DFT-r2SCAN predicts that Sc3Ni8Ge (R3m) has a resistivity times mean free path along worst axis of 23.4 ×10⁻¹⁶ Ω m².
DFT-r2SCAN gives CaPdGa2Si (Cmcm) a resistivity times mean free path along worst axis of 17.9 ×10⁻¹⁶ Ω m².
DFT-r2SCAN predicts that Ca2Ni3AlAs4 (P-4m2) has a resistivity times mean free path along worst axis of 37.5 ×10⁻¹⁶ Ω m².
DFT-r2SCAN predicts that Sc6NiP2 (P-62m) has a resistivity times mean free path along worst axis of 56.2 ×10⁻¹⁶ Ω m² and a spin polarisation of current of 45 %.
r2SCAN+rVV10 predicts that La7CuBr12 (R-3) has a resistivity times mean free path along worst axis of 228 ×10⁻¹⁶ Ω m².
DFT-r2SCAN predicts that RhPdZn6 (P4/mmm) has a resistivity times mean free path along worst axis of 9.22 ×10⁻¹⁶ Ω m².
DFT-r2SCAN predicts that Fe3Rh (P4/mmm) has a resistivity times mean free path along worst axis of 14.4 ×10⁻¹⁶ Ω m² and a spin polarisation of current of 55 %.
DFT-r2SCAN predicts that Hf4SiC2S (P-6m2) has a resistivity times mean free path along worst axis of 36.6 ×10⁻¹⁶ Ω m².
DFT-r2SCAN predicts that Fe3GaAl2 (Pmmm) has a resistivity times mean free path along worst axis of 31.6 ×10⁻¹⁶ Ω m².
DFT-r2SCAN predicts that BaNi3Ge2 (P63/mmc) has a resistivity times mean free path along worst axis of 61.8 ×10⁻¹⁶ Ω m².
DFT-r2SCAN gives Mg4IrCu2 (R-3m) a resistivity times mean free path along worst axis of 14.4 ×10⁻¹⁶ Ω m².
DFT-r2SCAN gives Pd3Ag4Au (Immm) a resistivity times mean free path along worst axis of 14.0 ×10⁻¹⁶ Ω m².
DFT-r2SCAN gives D023 MnPd3 (I4/mmm) a resistivity times mean free path along worst axis of 28.9 ×10⁻¹⁶ Ω m².
DFT-r2SCAN predicts that YCrB4-type YbAlB4 has a resistivity times mean free path along worst axis of 36.4 ×10⁻¹⁶ Ω m².
DFT-r2SCAN gives YNbGe (I4/mmm) a resistivity times mean free path along worst axis of 50.4 ×10⁻¹⁶ Ω m².
DFT-r2SCAN gives CoNi2Pt6 (P-1) a resistivity times mean free path along worst axis of 11.3 ×10⁻¹⁶ Ω m² and a spin polarisation of current of 25 %.
DFT-r2SCAN predicts that ScZrMnCo3 (R3m) has a resistivity times mean free path along worst axis of 15.2 ×10⁻¹⁶ Ω m² and a spin polarisation of current of 24 %.
DFT-r2SCAN gives Zr3Au4Ga2 (C2/m) a resistivity times mean free path along worst axis of 26.4 ×10⁻¹⁶ Ω m² and a spin polarisation of current of 2 %.
r2SCAN+U gives K2Cu2IrO6 (R-3m) a resistivity times mean free path along worst axis of 798 ×10⁻¹⁶ Ω m².
DFT-r2SCAN predicts that Ca2Ru5Ga9 (I4/mmm) has a resistivity times mean free path along worst axis of 43.7 ×10⁻¹⁶ Ω m².
DFT-r2SCAN gives Ca2Ag4In3 (Cmce) a resistivity times mean free path along worst axis of 18.0 ×10⁻¹⁶ Ω m².
DFT-r2SCAN predicts that Hf2Zr3Al (Pmc21) has a resistivity times mean free path along worst axis of 25.9 ×10⁻¹⁶ Ω m².
DFT-r2SCAN predicts that Ag5TeS6 (C2/m) has a resistivity times mean free path along worst axis of 22.9 ×10⁻¹⁶ Ω m².
DFT-r2SCAN gives Sc8Sb3PTe4 (R-3m) a resistivity times mean free path along worst axis of 27.3 ×10⁻¹⁶ Ω m².